Zn on the Li site (ZnLi) (4-fold site) in ordered K0.4Li0.6I (C2/m, monoclinic) (on 1 of 9 sublattice sites) was studied in GGA-PBEsol, where its calculated maximum gap around the Fermi energy equals 2.236 eV and its calculated energy gap between occupied and unoccupied states equals 0.275 eV.

A (11-20) slab of Mg2Pd3Sb (P-3m1, trigonal) (film 9.1 angstroms in thickness) was studied in HSEsol+SOC, where its workfunction equals 4.2 eV.

Within HSE, the (010) surface of NbV2C (Cmcm) (13.2 Å film) is found to have a calculated band gap of 0.0 eV.

A neutral As vacancy (VAs) (site 1 of 2) in Ga6SbAs5 (P31m, trigonal) (relative to the pure elements, supercell of 36 atoms) was studied in r²SCAN (remark: doubtful), where its defect formation energy equals 3.1 eV.

A (11-20) slab of AgCrTe2 (R-3m, rhombohedral) (film 5.9 angstroms in thickness) was studied in r2SCAN+rVV10, where its workfunction equals 5.1 eV.

Within MACE-MPA-0 (machine-learned potential), a neutral Br vacancy (VBr) in SmBi2O4Br (P4/mmm, tetragonal) (relative to the pure elements, supercell of 32 atoms) is found to have a defect formation energy of 2.0 eV.

Within vdW-DF, a (001) slab of SrPdSi (P2_13, cubic) (film 9.7 angstroms in thickness) (remark: doubtful: it includes the strain energy of another functional's geometry) is found to have a surface formation energy of 1.1 J/m2.

Within HSE, a (100) slab of TiNbGe (I4/mmm, tetragonal) (film 11.2 angstroms in thickness) is found to have an average DOS within approximately ±0.2 eV of the Fermi level of 0.646 states/eV per atom.